Calculations on MoCl$_5$ adsorbed on silicon (100)-(2×1) terminated with one F per dimer atom (coverage 0.85 per nm², reacted: split into MoCl4 (on Si) and Cl (on Si), 1 Mo-Cl bond opened) with HSE06-D3//r2SCAN+rVV10 (remark: not checked against measurements; other products may be lower) yield an E$_{ads}$ for reactive adsorption from the gas phase (negative if exothermic) of -0.92 eV. With rev-vdW-DF2, we obtain for the band of the rock of CH3 bonded to Si (mixed with the antisymmetric Si-C stretch of CH3 bonded to Si; the 2nd highest in wavenumber of 3 such; 2 modes per cell) at the reacting site before the step O-SiMe3* + [AlMe2(OiPr)]2 → O-Al2Me3(OiPr)2* + SiMe4 (earlier: SiMe3(NMe2) binds at O-H and loses NMe2 as HNMe2) on (101)-oriented alpha-cristobalite SiO$_2$ with 4.9 Q3 Si-OH surface sites per nm² (1.6 nm² surface cell) (remark: such values missed their lab check in r2SCAN+rVV10) an intensity-weighted ⟨ν̃_harm⟩ of 748 cm^-1. Calculations on the reaction CCHCHO* + O* → CCHCO* + OH* on Pt(111) with r2SCAN+rVV10//rev-vdW-DF2 (remark: not checked against measurements) yield a ΔE$_{rxn}$ (species adsorbed separately) of -0.26 eV. Calculations on Sb$_{Se}$ in Ge$_4$SeS$_3$ (space group #2) (atomically ordered alloy) with r2SCAN+rVV10 (remark: the spin is unsure) yield a number of unpaired electrons in the 0 charge state of 1, a number of unpaired electrons in the -1 charge state of 0.0 and a m$_{loc}$(Sb), q = 0, PAW-sphere projection of 0.19 μB. Calculations on one He atom on free-standing 1H-MoS$_2$ monolayer containing one O_S substitution in the upper S sublayer with rev-vdW-DF2 on r2SCAN+rVV10 geometries (remark: r2SCAN+rVV10 missed its lab check on the few such cases measured; partly strain, at r2SCAN+rVV10's lattice constant) yield a transition-state energy E$_{TS}$ for crossing the membrane, relative to the free gas of 5.52 eV and an energy barrier for transmission through the membrane from the physisorbed state on the upper side of 5.55 eV. Calculations on Hf$_{Mo}$ in dimolybdenum carbide (Mo$_2$C) (space group #60) (element-rich limits at μ$_i$ = μ$_i$(pure element) or where a vacancy formation energy reaches zero, other compounds neglected) with PBEsol on r2SCAN geometries (remark: not checked against measurements) yield a Hf impurity formation energy in the Mo-rich limit, referenced to bulk Hf of -0.95 eV and a Hf impurity formation energy in the C-rich limit, referenced to bulk Hf of -1.26 eV. With RPBE//rev-vdW-DF2, we obtain for the elementary step MoO$_2$Br$_2$* → MoOBr$_2$* + O* on NH-covered Mo(110) with 10.7 preadsorbed NH per nm² (supercell area of 1.12 nm²) (remark: the barrier may be far too high, as the path may not begin at the reactant's lowest pose; the layer rearranges into a higher form than its reference, and a lower one may exist) an apparent activation energy relative to the gas-phase reactant of 0.25 eV and a transition-state energy relative to that on the clean surface, both referenced to the gas phase of 3.22 eV. Calculations on free-standing defect-free H-phase WSe$_2$ monolayer with one Pt adatom, at 6% biaxial tensile strain with RPBE on r2SCAN+rVV10 geometries (remark: the same calculation in r2SCAN+rVV10 missed its lab check) yield a binding energy at the most stable site, relative to the free atom (positive = bound) of 2.48 eV and a penetration transition-state energy vs. free atom of -1.48 eV. With rev-vdW-DF2, we obtain for NiCp(NO) adsorbed on Si-terminated NiSi2(111) precovered with 15.6 Ni per nm² (supercell area of 1.15 nm²) a net Bader charge of the adsorbate of -0.40 e, an adsorption-induced work function shift Δφ of -0.46 eV and a highest adsorbate normal-mode frequency (harmonic approximation) of 3111 cm^-1. Calculations on a struck C lattice atom in silicon carbide (SiC) (space group #216) (PKA coordinated by 4 Si, 184-atom supercell, 0 K, recoil direction [-0.2 -1 -0.57], 29° from the direction to a bonded neighbor, impact parameter 0.9 Å with the Si atom 1.6 Å ahead) with r2SCAN molecular dynamics yield a maximum kinetic energy of any atom other than the PKA at a recoil energy of 88.7 eV of 37.6 eV. With DD-r2SCAN, we obtain for As$_{Al}$ in w-aluminum nitride (total magnetic moment 1 μB for q = +1 and 0 μB for q = 0) (remark: one charge is never the lowest (negative U); such values missed their lab check) a classical (Franck-Condon) emission energy for radiative electron capture at charge +1 of 1.69 eV, a vertical photoionization energy for electron emission from charge state 0 of 4.69 eV, a vertical emission energy for radiative capture of a hole by the defect in charge state 0 of 1.96 eV and a vertical optical transition energy for hole ionization at q = +1 of 4.96 eV. Calculations on an adsorbed In monomer on Ru(0001) with a complete H adlayer occupying the threefold fcc sites with rev-vdW-DF2 (remark: the same calculation in r2SCAN+rVV10 missed its lab check on barriers) yield a ΔE$_{hop}$, easy direction of 0.064 eV. With harmonic transition-state theory on RPBE//rev-vdW-DF2, we obtain for SiH$_2$Cl$_2$* → SiH$_2$Cl* + Cl* on Rh(100) (remark: it probably has a faster way to split; no saddle was found on the path; a reactant or product has no intact minimum; further bonds break past the saddle) a reactive sticking coefficient at 300 °C (log10) of -6.6. With r2SCAN ΔSCF on r2SCAN+rVV10 geometries, we obtain for a surface O atom (bonded to H and 3 La; donating an H bond to O; 0.4 Å above the adsorbate-free surface's top heavy atom) beside reacted HCOOH (split into CHO2 (on La) and H (on O)) on bare hexagonal La$_2$O$_3$(0001) surface (adsorption density 0.83 nm⁻²) (remark: its lab check passed, but had no case like this; other products may be lower; a little less sure, as it converged slowly) an O 1s binding energy (referenced to the vacuum level of the adsorbate-free surface, calibrated to one measured line) of 535.79 eV. With HSE06, we obtain for Mg$_{Hf}$-F$_{O}$ in hafnia (HfO$_2$) (space group #29) (global-minimum configuration found for each charge state) (remark: not checked against measurements) a relaxation volume for q = -1, E$_F$ at the VBM of 1.0 Å³, a trace of the relaxation volume tensor for q = -1, E$_F$ at the CBM of -0.4 Å³, a change in formation energy per unit tensile biaxial strain in the (001) plane for charge state -1 with the Fermi level at the valence band maximum of 12 meV/% and a first derivative of the defect formation energy with respect to tensile strain, [100] uniaxial stress, q = -1, Fermi level pinned at the top of the valence band of 17 meV/%. Calculations on the gas-phase ligand exchange MoHCp(CO)3 + Al(CH3)3 → MoH(CH3)(CO)3 + Al(CH3)2Cp with ωB97X-D3(BJ) yield a length of the newly formed Mo–C bond in the first product of 2.10 Å, a MBO(Mo–C) for the new bond in the first product of 0.95, a Hirshfeld stockholder charge on the first product's molybdenum atom of 0.44 e, a newly formed Al–C bond distance in product 2 of 2.26 Å, a Mayer bond order (MBO) of the newly formed Al–C bond in the second product of 1.88 and a Hirshfeld charge on Al in the second product of 0.50 e. Calculations on the reaction AlH(CH$_3$)$_2$Cl* → AlH(CH$_3$)Cl* + CH$_3$* on Al/Cu-terminated η2-CuAl(001) (axes b < c < a) with optB88-vdW//rev-vdW-DF2 (remark: the same calculation in rev-vdW-DF2 missed its lab check) yield a reaction barrier measured from the adsorbed reactant of 0.29 eV. With r2SCAN on r2SCAN+rVV10 geometries, we obtain for a C atom (bonded to O and Cr; one of 5 alike) of intact adsorbed Cr(CO)6 on bare Pnma-NiSi(010) (shortest cell edge along b) (adsorption density 0.89 nm⁻²) (remark: the thin slab distorts; the surface is metastable, as it has a lower form; at best metastable, as a reacted form is lower) an initial-state Bader charge of C (no core hole) of 0.94 e and a spread of initial-state C 1s binding-energy shifts over like sites (maximum minus minimum) of 0.20 eV. Calculations on As substituting for Ga at the P core of a 90° Shockley partial in gallium(III) phosphide (GaP) (space group #216) (Burgers vector 1/6⟨112⟩, line along ⟨110⟩, glide plane (111), core structure: glide set, with the double-period reconstruction, one defect per 15.4 Å of line) with HSE06 on r2SCAN geometries (remark: not checked against measurements) yield a stable q (core site, E$_F$ − E$_V$ = E$_g$/2) of -2 e, a most stable charge state in the bulk with the Fermi level at mid-gap of 1 e, an ε(+2/+1) − E$_{VBM}$ in the bulk of 0.80 eV, an ε(+1/0) − E$_{VBM}$ in the bulk of 1.19 eV and an ε(0/-1) − E$_{VBM}$ in the bulk of 2.19 eV. Calculations on the gas-phase abstraction Pt(CH3)2(CO)2 + O → Pt(CH2)(CH3)(CO)2 + OH with PBE0-D3(BJ)//ωB97X-D3(BJ) (remark: the same calculation in ωB97M-V missed its lab check on activation energies) yield an enthalpy barrier at 298 K with respect to the free reactants on the triplet potential energy surface of -11.0 kJ mol⁻¹. With LAK on r2SCAN geometries, we obtain for a Ga atom (bonded to 5 O; 3.83 Å from the defect) at an O vacancy holding one H (charge -1; as H on metal; the missing O was bonded to 1 Ga and 3 Zn; nearest metals Zn at 1.7 Å, Ga at 1.7 Å, Zn at 1.8 Å, Zn at 2.1 Å and Zn at 3.7 Å) in amorphous Ga-Zn-O with Ga:Zn = 1:1 (remark: such values missed their lab check; a learned potential made the glass; it may ionize in a larger cell; metals trap two of the electrons) a ⁷¹Ga C_Q of 17.7 MHz. Calculations on the band of the Mo-O stretch of O bonded to Mo (one mode per cell) at the reacting site after the step O-H* + MoO2Cl2 → O-MoO2Cl* + HCl on hydroxylated monoclinic ZrO$_2$(001) slab carrying 7.5 bridging OH groups per square nanometer (1.1 nm² surface cell) with rev-vdW-DF2 (remark: such values missed their lab check in r2SCAN+rVV10; the product may have lower forms) yield a harmonic normal-mode frequency of 961 cm^-1. Calculations on Se$_{O}$ in monoclinic gallium(III) oxide (charge +1, spin 1/2, on the O site with 3 Ga at a mean 1.91 Å, about C1 symmetry, nucleus: Ga with 4 O at 1.82 to 1.88 Å, 2.99 Å from the atom with the most spin) with r2SCAN on HSE06 geometries (remark: this charge is never the stable one) yield a nuclear quadrupole coupling constant (NQCC) of gallium-69 of 16.6 MHz and a Voronoi atomic spin population ρ of -0.002 electrons. With LAK on r2SCAN geometries, we obtain for an O atom (bonded to 1 In and 2 Ga; 3.29 Å from the defect) at interstitial H (charge +1; as a hydroxyl; nearest metals Ga at 2.3 Å, Ga at 2.6 Å, In at 2.6 Å, In at 3.0 Å and Ga at 3.0 Å) in amorphous In-Ga-Zn oxide (In:Ga:Zn = 2:3:1) (remark: such values missed their lab check; a learned potential made the glass) a NQCC C_Q for ¹⁷O of 5.14 MHz.